compound	symmetry	system	functional	density of states within about 0.2 eV of the Fermi energy [states/eV per atom]
SrMg2Zn2	I4/mmm	(100) surface, 6.6 Å film	DFT (PBEsol)	0.641
ZrOsAs	P-62m	(10-10)-oriented surface, 22.7 Å slab	rev-vdW-DF2	0.536
Y3Cu2Zn4	C2/m	(001) surface, 22.7 Å film	DFT (r2SCAN)	0.755
CaAl<sub>4</sub>	I4/mmm	-	hybrid DFT (HSE06)	0.245